| Crystal | Symmetry | System | Functional | Remark | Result |
|---|---|---|---|---|---|
| SnNiPt2 | P4/mmm | - | SevenNet-l3i5 (machine-learned potential) | without LO-TO splitting | ω_max(Γ) 187 1/cm |
| CoIrCeSi2 | I-4m2 | - | PBEsol | - | unit-cell parameter a 3.962 Å; c 9.971 Å; density 9.496 g/cm3; mean nearest-neighbour distance 2.490 Å |
| NaCl-type ZnS | - | biaxially strained by -2.4% in the (001) plane, cell otherwise fixed | PET-OMat-S (machine-learned potential) | - | ΔE vs. the undeformed cell 11.11 meV/atom; avg. in-plane stress (+ = tension) -5.092 GPa |
| Sn8GeC7 | P-4 | - | PET-OMat-S (machine-learned potential) | - | E_form 0.78 eV/atom |
| SnBaLi2O4 | I-42m | - | PBEsol | - | B0 75 GPa |
| LiK2Rb3As2 | R-3m | - | TASK | - | computed bandgap energy 2.55 eV |
| Al6NiCu3Co2 | Pm | +1.5% uniaxial strain parallel to [001] | PBEsol | - | cell volume per atom 12.2 Å³ per atom |
| TaSc2N3O | Immm | - | HSE06 | - | E_form -1.58 eV/atom |
| PdPt2NiGe2 | P3m1 | at 1.5 GPa | HSE06 | - | D(E) averaged from about 0.2 eV below to about 0.2 eV above EF 0.252 states/eV per atom |
| BiLi | P63/mmc | - | SevenNet-l3i5 (machine-learned potential) | - | cell volume per atom 22.5 Å³ per atom |
| Sr4Zr3O10 | I4/mmm | - | PBEsol | - | E_form -3.30 eV/atom |
| GaNa4Cl5 | C2/m | (001) plane strained biaxially by -2% | HSE06 | - | cell volume per atom 23.2 Å³ per atom |